Computed values

[r²SCAN] Mg2HfTiO6 [R3]: bulk modulus = 166 GPa
[GGA-PBEsol] CaZn2Al2Ge2 [P-3m1]: shear modulus = 44 GPa, Young's modulus = 106 GPa
[HSE] Li2CaO2 [P-3m1], temperature: 300: lattice thermal conductivity along c at 300 K by the Boltzmann equation in HSE06 = 7.81 W/(m K)
[r²SCAN] (010) RbSnF3 surface [Pnma]: surface energy = 0.22 J/m²
[r2SCAN+rVV10] LiTaO2 [R-3m]: volume = 9.3 Å³ per atom
[r²SCAN] RuGaAl [Fdd2]: density = 7.93 g/cm³, energy above competing phases = -15 meV/atom, cohesive energy = 4.86 eV/atom
[r²SCAN] HfTaAl6 [I4mm]: formation energy = -0.35 eV per atom
[r²SCAN] Nd2NiPdO5 [P2/m] (remark: 4f levels left out): theoretical band gap = 1.12 eV
[r²SCAN] Ir4Si5 [P21/m]: magnetic moment = 0.00 μB per atom
[r²SCAN] (112) Li2In3Sn3 surface [I-4m2]: surface energy = 0.58 J/m²
[r2SCAN+rVV10] Sc2MoOs3 [P-3m1]: formation energy = -0.32 eV per atom
[Meep, on r2SCAN+U with the gap of HSE06] Ti2Si2O7 [C2/m]: wire-grid extinction ratio at 248 nm = 1.3 dB, wire-grid transmittance at 248 nm = 94 %
[r2SCAN+rVV10] BaSr2SnS4 [Cm]: volume = 28.6 Å³ per atom
[r²SCAN] Zr4O5N2 [I4cm]: lattice thermal conductivity in its best direction at 300 K by the Boltzmann equation in r2SCAN = 7.06 W/(m K)
[r2SCAN+rVV10] Lu3Au3Sb4 [I-43d]: volume = 23.1 Å³ per atom
[r²SCAN] CoBO3 [C2/c]: bulk modulus = 288 GPa